First-principles data

## cubic GaAs, O–vacancy defect pair (O_As–V_Ga), charge 0, spin 1, about Cs symmetry, nucleus: As with 4 Ga at 2.45 to 2.48 Å, 4.11 Å from the atom with the most spin, mean of 2 alike
PBEsol on HSE06 geometries results
remark: the isotropic part lacks core polarization; in a test radical the isotropic part was over 25% off the all-electron value
isotropic ⁷⁵As hyperfine coupling a: 7.20 MHz
axial ⁷⁵As hyperfine coupling b (A∥ = a + 2b): 7.72 MHz